Calculated properties

With B2GP-PLYP-D3(BJ)//ωB97X-D3(BJ), we obtain for the gas-phase dissociation Ru(C6H6)(cod) → Ru(cod) + C6H6 (cod: 1,5-cyclooctadiene) (remark: not checked against measurements) a bond dissociation energy (BDE) at 0 K of 2.84 eV.